DFT results

[r2SCAN shifted to the HSE06 gap] CaCuO2 in C2/m, no. 12: long-wavelength refractive index = 1.98, high-frequency dielectric constant = 3.91, refractive index at 589 nm = 2.03, birefringence Δn at long wavelengths = 0.258, Δn at 589 nm = 0.306, Abbe number (ν_d) = 22
[r²SCAN] La2ScSbO7 in Imma, no. 74: electron effective mass along [001] = 0.57 mₑ, conduction-band effective mass along b = 0.67 mₑ, electron effective mass along [100] = 0.69 mₑ
[r²SCAN] Y4GaSn in C2/c, no. 15: N(E_F) = 0.57 per eV per atom
[r²SCAN] Rb2K2Au2O in Immm: occupation n_2p per O atom = 5.4, DOS-weighted average of E − E_VBM over occupied O 2p states = -0.24 eV